Simulation summary

Calculations on gas-phase ligand exchange between MoBr4 and SiH2Cl2 to form MoHBr3 and SiHBrCl2 with ωB97X-D3(BJ) yield a length of the new molybdenum–hydrogen bond in the first reaction product of 1.65 Å, a Mayer bond order of the new Mo-H bond in the first product of 0.97, a first product's Hirshfeld charge on molybdenum of 0.47 e, a length of the newly formed Si–Br bond in the second product of 2.19 Å, a MBO of the newly formed Si–Br bond in product 2 of 1.21 and a charge on the silicon centre in the second product by Hirshfeld partitioning of 0.33 e.
Calculations on the reaction PH2C(CH3)3(g) → PHC(CH3)3* + H* (dissociative adsorption; PHC(CH3)3 goes to the Ge rest atom and H to the Ge adatom) at an adatom and the nearest rest atom (bare Ge and bare Ge) on clean Ge(111)-(2×2) with adatoms (1.66 nm² cell) with r2SCAN+rVV10 (remark: this method missed its lab check on barriers) yield a forward reaction barrier from the adsorbed state of 0.46 eV, a saddle-point energy relative to the separated reactants of -0.37 eV, an activation energy of the reverse reaction of 0.70 eV and an effective energy barrier (largest climb from any state to any later state on the path) of 0.46 eV.
With DD-PBE0 on HSE06 geometries, we obtain for Co incorporated on the Zr sublattice in m-ZrO2 (charge -2, spin 3/2, about C1 symmetry, nucleus: Co with 6 O at 2.06 to 2.32 Å, part of the defect and with the most spin) (remark: transition-metal guests' couplings missed their lab check; the orbital term is left out, and may be large) an isotropic hyperfine coupling constant of ⁵⁹Co of -171 MHz and an anisotropic ⁵⁹Co hyperfine parameter b (A∥ = a + 2b) of 15.9 MHz.
Calculations on Hf/Ir(111) (single adatom, B step, triangular microfacet) with transition-state theory on RPBE with r2SCAN+rVV10's prefactor (remark: the same calculation in r2SCAN+rVV10 missed its lab check on barriers) yield a terrace hopping rate per path at 25 °C of 380000 s⁻¹, a terrace hopping rate per path at 100 °C of 8.6e+06 s⁻¹, a terrace hopping rate per path at 250 °C of 3e+08 s⁻¹ and a terrace hopping rate per path at 400 °C of 2.1e+09 s⁻¹.
With r2SCAN, we obtain for cubic FeAl (space group Pm-3m, no. 221) (in tension along [100], other stresses relaxed) (remark: a lower, probably false magnetic state was set aside; run without spin, though a magnetic state lies lower at the highest stress) a ΔV/V0 at 1% tensile strain of 0.3 %, a ΔV/V0 at 2.5% tensile strain of 0.9 % and a ΔV/V0 at 5% tensile strain of 1.7 %.
With detailed balance with unit sticking on optB88-vdW//rev-vdW-DF2, we obtain for CH3C(CH2)NH2 on Co/Si-terminated CoSi2(110) (remark: the same calculation in rev-vdW-DF2 missed its lab check on binding energies) a desorption rate constant at 200 °C, log10(k/s⁻¹) of 1.1, a desorption rate constant at 300 °C, log10(k/s⁻¹) of 4.2 and a desorption rate constant at 400 °C, log10(k/s⁻¹) of 6.3.
Calculations on a C atom (in C2H6In; bonded to 3 H and In; one of 2 alike) of the adsorbed product of the step O-H* + InMe3 → O-InMe2* + CH4 on α-quartz SiO2(10-10) with 7.6 vicinal OH/nm² (coverage 0.76 per nm²) with r2SCAN+rVV10 (remark: the product may have lower forms) yield a carbon–hydrogen bond length of 1.09 Å, a carbon–indium bond length of 2.14 Å and a height h above the top non-H atom of the adsorbate-free slab of 2.1 Å.
Calculations on the band of the Si-H stretch of SiH bonded to two Ge and Si (one mode per cell) at the reacting site after the step SiH3CH3(g) → SiH2CH3* + H* (at the two atoms of one dimer (bare Si and bare Si)) on clean 2×1-reconstructed Si0.5Ge0.5(001) surface (2.5 nm² cell) with rev-vdW-DF2 (remark: the product may have lower forms) yield a harmonic wavenumber of 2065 1/cm.
Calculations on Hf0.5Zr0.5O2 (polar orthorhombic, Pca2_1) co-doped with Al on 3.12% and Sc on 3.12% of cation sites, with charge-compensating vacancies on 1.56% of the O sublattice (stress-free, one quasi-random Hf15Zr15AlScO63 cell, uniform polarization reversal with the polar and spacer layers swapping roles) with HSE06 on r2SCAN+rVV10 geometries (remark: another path to the same state is lower) yield a calculated electronic band gap (at the transition state) of 5.50 eV.
Calculations on a Zn atom (bonded to 3 O; to 4 O without the defect; 1.60 Å from the defect) at an O vacancy with one H 3.1 Å away (charge -1; as H on metal; the missing O was bonded to 1 In, 2 Ga and 1 Zn; the metals nearest to the vacant site are Zn at 1.6 Å, In at 2.0 Å, Ga at 2.3 Å, In at 3.2 Å and Ga at 3.4 Å) in low-density amorphous InGaZnO4 (5.24 g/cm³) with HSE06 on r2SCAN geometries (remark: such values missed their lab check; a learned potential made the glass; it may ionize in a larger cell; metals trap two of the electrons, and in HSE06 such forms are almost never as stable as charge +1) yield a ⁶⁷Zn quadrupole coupling constant (C_Q) of 17.8 MHz.
With HSE06 on r2SCAN geometries, we obtain for amorphous SiOCN with 11% H and one added Y atom (charge +3, Fermi level at mid-gap, mean over cells' lowest sites) (remark: not checked against measurements; the glass is a bond-switching model; the glass settled further in some cells) an incorporation energy relative to an isolated Y atom of -3.01 eV.
Calculations on Ag in place of one N atom 4.3 Å below the TiN(100) surface with rev-vdW-DF2 (remark: this method missed its lab check on pure metals) yield an energy to substitute Ag for N, with Ag from Ag(s) and N released as gaseous NH3 minus 3/2 H2 of 8.11 eV.
Calculations on the reaction La-O + HCl → La-Cl + H-O of one molecule with one La-O bond in a-La2O3 (lowest found in a search over such bonds) with PBE0-D3(BJ) on r2SCAN+rVV10 geometries (remark: the same calculation in r2SCAN+rVV10 missed its lab check on reaction energies; a learned potential made the glass; the search is unsure in glasses with a metal; the attacked bond doesn't fully break) yield a ΔEr with respect to the isolated gas molecule and the empty glass host (exothermic if < 0) of -3.01 eV.
With optB88-vdW//rev-vdW-DF2, we obtain for MoCl4(g) + 2 BH3(g) → Mo(s) + 2 BHCl2(g) + 2 H2(g) (remark: this method missed its lab check, putting depositions too far uphill) a ΔE_rxn (electronic) of -2.77 eV, a free energy change of the reaction at 200 °C, 1 bar of each gas of -3.25 eV, a free energy change of the reaction at 300 °C, 1 bar of each gas of -3.33 eV and a free energy change of the reaction at 400 °C, 1 bar of each gas of -3.41 eV.
Calculations on Cu on Ti's site in anatase TiO2 (space group I41/amd) (net spin 5 μB at charge +2 and 4 μB at charge +1) with HISS (remark: the same atoms are lower as another defect; a lower electronic state was found; such values missed their lab check) yield a reorganisation energy λ for q = +2, starting at the q = +1 equilibrium geometry of 1.28 eV, a mean number of phonons emitted (Huang–Rhys factor) on relaxing in charge state +2 from the charge +1 geometry of 30, an effective phonon frequency ħΩ for charge state +2 in the +2/+1 configuration coordinate diagram of 37 meV, a reorganisation energy λ for q = +1, starting at the q = +2 equilibrium geometry of 1.05 eV, a mean number of phonons emitted (Huang–Rhys factor) on relaxing in charge state +1 from the charge +2 geometry of 24 and an effective phonon frequency ħΩ for charge state +1 in the +2/+1 configuration coordinate diagram of 38 meV.
With optB88-vdW//rev-vdW-DF2, we obtain for CH2CH2OH on Ru(0001) with 1.3 hfac nm⁻² preadsorbed (1.59 nm² cell, hfac: hexafluoroacetylacetonate) (remark: the same calculation in rev-vdW-DF2 missed its lab check on clean surfaces) an E_form (ref. CH4(g), H2O(g), H2(g)) of 0.76 eV.